Computed values

At the r2SCAN on HSE06 geometries level, Ge on the La site neighboring the O self-interstitial (Ge_La–O_i) in hexagonal lanthanum sesquioxide (charge +2, spin 1/2, about C1 symmetry, nucleus: La with 7 O at 2.31 to 2.72 Å, 3.64 Å from the atom with the most spin) (remark: the isotropic part lacks core polarization) shows an A_iso(¹³⁹La) of 14.7 MHz and a ¹³⁹La dipolar hyperfine term A_dip (A∥ = A_iso + 2A_dip) of 9.25 MHz.